Simulation summary

amorphous form of InGaZnO₄, O atom (bonded to 1 In, 1 Ga and 2 Zn; 2.97 Å from the defect) at an O vacancy holding one H (charge -1; as H on metal; the missing O was bonded to 3 In and 1 Ga; nearest metals Ga at 1.5 Å, Zn at 1.9 Å, Ga at 2.2 Å, Zn at 3.2 Å and Ga at 3.3 Å) / HSE06 on r2SCAN geometries (remark: such values missed their lab check; a learned potential made the glass; metals trap two of the electrons, and in HSE06 such forms are almost never as stable as charge +1) / quadrupole coupling C_Q of ¹⁷O: -2.68 MHz
(111) surface of gold carrying 0.9 Cl per nm² on the terrace, etch step *Au + *Cl → AuCl(g) (the Au is an adatom, and takes Cl from the terrace), cell area 1.16 nm² / rev-vdW-DF2//r2SCAN+rVV10 (remark: not checked against measurements; a higher saddle may lie on the way) / activation barrier: 0.03 eV / reverse barrier (from the adsorbed products): 0.24 eV / overall barrier (largest rise from any state to a later one, desorption included): 2.25 eV
ethylcyclopentadienyl dissociation to cyclo[C(CHCH₃)CHCHCHCH] + H (all species adsorbed on Ni(111)) / r2SCAN+rVV10//rev-vdW-DF2 (remark: the same calculation in rev-vdW-DF2 missed its lab check) / activation barrier from the adsorbed reactant: 0.36 eV
B + Pt system (two neutral atoms in free space), lowest state found, head-on (180° c.m. scattering), c.m. energies / scalar-relativistic ωB97M-V (remark: not checked against measurements) / distance of closest approach (at 300 eV): 0.626 Å / distance of closest approach (at 1000 eV): 0.4235 Å / distance of closest approach (at 3000 eV): 0.2774 Å